r2SCAN+rVV10 gives RuAl(100) [Pm3̄m] on top of Cu₂HgGeS₄(110) [I4̄2m] a minimum interfacial distance of 2.21 Å and an interface dipole Δ of -0.905 eV.
r2SCAN+rVV10 predicts that Sn(101) [I4₁/amd] on top of Nb₄O₅(201) [P4₂/nmc] has a work of separation (WoS) of 1.38 J m⁻², a minimum interfacial distance of 2.21 Å and a contact potential difference of 0.484 eV.
r2SCAN+rVV10 gives CoGe(100) [C2/m] on top of C(110) [Fd3̄m] a minimum interfacial distance of 2.02 Å.
r2SCAN+rVV10 with HSE06 band edges gives BAs(111)B [F4̄3m] on top of Pr₂O₂S(0001) [P3̄m1] (remark: 4f levels left out) a valence band offset ΔEv (positive if lower in Pr₂O₂S) of 2.58 eV and a conduction band offset ΔEc (positive if lower in Pr₂O₂S) of 0.454 eV.
r2SCAN+rVV10 with HSE06 band edges gives SnSe₂(0001) [P3̄m1] on top of SrCuAs(0001) [P6₃/mmc] a valence band offset ΔEv (positive if lower in SrCuAs) of -1.24 eV and a conduction band offset ΔEc (positive if lower in SrCuAs) of -0.495 eV.
r2SCAN+rVV10 gives Ti₂InN(0001) [P6₃/mmc] on top of WS₂(0001) [P6₃/mmc] a minimum interfacial distance of 2.45 Å and an interface dipole Δ of 0.485 eV.
r2SCAN+rVV10 gives Ta(110) on Ta2C(01−11) (anti-CdI2 structure) an interfacial cleavage energy of 4.52 J m⁻², an effective work of adhesion min(W_sep, 2γ_metal) of 4.52 J m⁻², a Young's contact angle of 54.6 degrees and an interface spacing of 2.13 Å.
r2SCAN+rVV10 gives BP(110) [F4̄3m] on top of ZnS(110) [F4̄3m] a work of separation (WoS) of 1.02 J m⁻², a minimum interfacial distance of 1.93 Å and an interface dipole Δ of 0.889 eV.
r2SCAN with HSE06 band edges gives NiSi on AlSb(001) (remark: this method failed a lab check: a barrier's change between two contacts on one III–V crystal; this method failed a lab check: a barrier's change between two nitrides or other such compounds on Si or Ge) a Schottky barrier Φn of 0.832 eV and a Schottky barrier Φp of 0.739 eV.
r2SCAN+rVV10 with HSE06 band edges gives the 2D heterostructure CdPSe₃/GeI₂ (remark: this method failed a lab check: barrier for holes) a valence band offset ΔEv (positive if lower in CdPSe₃) of -0.0276 eV.
r2SCAN+rVV10 with HSE06 band edges predicts that GaAs(110) [F4̄3m] on top of La₂Si₂O₇(011) [P2₁/c] has a valence band offset ΔEv (positive if lower in La₂Si₂O₇) of 2.45 eV and a conduction band offset ΔEc (positive if lower in La₂Si₂O₇) of -3.19 eV.
r2SCAN+rVV10 predicts that VH₂(111) [Fm3̄m] on top of Cu(100) [Fm3̄m], lattice match 2 has a work of separation (WoS) of 2.61 J m⁻², a minimum interfacial distance of 1.71 Å and a contact potential difference of -0.0544 eV.
r2SCAN+rVV10 gives the HfC(110) (rock salt type)/Pb(111) interface an interface spacing of 2.22 Å.
r2SCAN+rVV10 with HSE06 band edges predicts that Mg₂Ge(110) [Fm3̄m] on top of Sb₂S₃(100) [Pnma], lattice match 2 has a valence band offset ΔEv (positive if lower in Sb₂S₃) of 0.871 eV and a conduction band offset ΔEc (positive if lower in Sb₂S₃) of -0.493 eV.
r2SCAN+rVV10 predicts that Nb(110) [Im3̄m] on top of LaOS(110) [Cmce] has a minimum interfacial distance of 2.03 Å and an interface dipole Δ of 2.35 eV.
r2SCAN+rVV10 predicts that Fm-3m Xe(100) on Fd-3m Ge(110), fit 2 has a work of separation (WoS) of 0.138 J m⁻², a minimum interfacial distance of 3.99 Å and an interface dipole Δ of -0.171 eV.